Task: estimate the r2SCAN meta-GGA result for LaVNiP2 [I-4m2].
Answer: net magnetization 0.27 T and spin polarisation P(E_F) 68 %

Q: What does r2SCAN meta-GGA give for CoRuP [P4/nmm, no. 129]?
A: The maximum ρλ over the transport axes is 29.8 ×10⁻¹⁶ Ω m² and the transport spin polarization P_t is 38 %.